Compound  Case  Theory  Remark  ZPVE [eV]
gaseous ScCl3(PMe3)  name: trichloro(trimethylphosphine)scandium  ωB97X-D3(BJ)  -  3.245
gaseous Cu(nacnac)(CNMe)⁻  doublet, anion of: (N,N'-dimethyl-2,4-pentanediiminato)(methyl isocyanide)copper  ωB97X-D3(BJ)  the ion is at best metastable  6.488
gaseous TeMe(NiPr2)  name: (diisopropylamido)(methyl)tellurium  ωB97X-D3(BJ)  -  6.335
gaseous Y(allyl)3⁺  doublet, cation of: tris(allyl)yttrium  ωB97X-D3(BJ)  -  5.629